Task: estimate the PBE result for NaGaO2 in P4/mmm.
Answer: crystal density 5.021 g/cm3, mean distance to the closest neighbouring atom 2.067 Å, unit-cell parameter a 3.159 Å, c-axis length 4.133 Å and mean distance between the sodium site and the 6 closest atoms 2.178 Å
In experiments on NaGaO2 (β-NaFeO2 type, Pna21), the density is 3.91 g/cm³.

Q: What does PBE+D3(BJ) give for NiClI in R3m, No. 160 (P = 2 GPa)?
A: The unit-cell parameter a is 3.654 Å, the c-axis length is 17.36 Å, the crystal density is 5.486 g/cm3, the mean distance to the closest neighbouring atom is 2.509 Å, the minimum first-shell distance around I is 2.632 Å and the longest I bond length in the first coordination shell is 2.632 Å.

Q: What does PBEsol give for a two-dimensional (2D) nanosheet of TiSSe (+1.2% in-plane uniaxial strain perpendicular to the shortest lattice vector)?
A: The work function is 5.49 eV.

Task: estimate the PBEsol result for the hafnium zirconium oxide Hf3ZrO8 in Amm2, No. 38.
Answer: unit-cell parameter a 3.572 Å, lattice parameter b 7.143 Å, c-axis length 10.29 Å, crystal density 9.542 g/cm3, mean distance to the closest neighbouring atom 2.073 Å and minimum first-shell distance around Zr 2.073 Å